VCuO₄ (Imma), under uniaxial strain of +1% in the [001] direction by PBE -> strain energy E_s -0.084 meV atom⁻¹, applied uniaxial stress (σ > 0 for tension) 0.242 GPa
ordered Cd₀.₃₇₅Zn₀.₆₂₅S₀.₆₂₅Se₀.₃₇₅ (Cm), uniaxial strain ∥ [010]: +1.6%, transverse dimensions constant by SevenNet-0 (machine-learned potential) -> strain energy E_s 1.537 meV atom⁻¹, applied uniaxial stress (σ > 0 for tension) 1.287 GPa
Y₃TiO₆ (P6̄2m), (0001) biaxial strain, ε_∥ = +2.25%, ε_⊥ = 0 by r²SCAN (remark: doubtful) -> strain energy E_s 11.13 meV atom⁻¹
VMoC₂ (P4/mmm), ε_biax = +0.75% in the (110) plane by PET-OMAD-S (machine-learned potential) -> strain energy E_s 2.249 meV atom⁻¹, direction-averaged in-plane stress σ_ip (positive for tension) 4.925 GPa
ordered W₀.₅Mo₀.₅Te₂ (Cm), under uniaxial strain of -0.8% in the [010] direction by rev-vdW-DF2 -> strain energy E_s 0.641 meV atom⁻¹, applied uniaxial stress (σ > 0 for tension) -0.975 GPa
Y3In4AlN8 (C222), +4.5% uniaxial strain along [100] by MACE-MPA-0+D3(BJ) (machine-learned potential) -> strain energy E_s 15.75 meV atom⁻¹, applied uniaxial stress (σ > 0 for tension) 8.243 GPa
Si₂GeO₆ (C222), under uniaxial strain of +0.8% in the [100] direction by PET-OMat-S+D3(BJ) (machine-learned potential) -> strain energy E_s 0.348 meV atom⁻¹, applied uniaxial stress (σ > 0 for tension) 0.936 GPa
anatase TiO2 (I41/amd), +2% uniaxial strain along [110] by PBEsol -> strain energy E_s 2.360 meV atom⁻¹, applied uniaxial stress (σ > 0 for tension) 3.465 GPa
ordered Na₀.₅Li₀.₅I₃O₈ (P4̄), ε_biax = -0.8% in the (100) plane by PET-OMat-S (machine-learned potential) (remark: doubtful: the cells may differ in a second way, such as a distortion that only some of them made, so their differences needn't come from the stated change) -> strain energy E_s -0.991 meV atom⁻¹, direction-averaged in-plane stress σ_ip (positive for tension) -0.232 GPa
Fe₂Co₂PdNi₃ (Pmm2), shear strain of +3% between the [100] and [010] directions by PET-OMat-S (machine-learned potential) -> strain energy E_s 4.048 meV atom⁻¹, shearing stress 3.740 GPa
ordered In₁.₅Al₀.₅NSb (Pmm2), under uniaxial strain of -2.4% in the [010] direction by PET-MAD-S 1.6 (machine-learned potential) -> strain energy E_s 2.333 meV atom⁻¹, applied uniaxial stress (σ > 0 for tension) -1.380 GPa
ordered Ge₀.₀₆₂₅Si₀.₉₃₇₅ (Amm2), ε_biax = -2.4% in the (010) plane by GFN1-xTB (tight binding) -> strain energy E_s 13.85 meV atom⁻¹, direction-averaged in-plane stress σ_ip (positive for tension) -4.232 GPa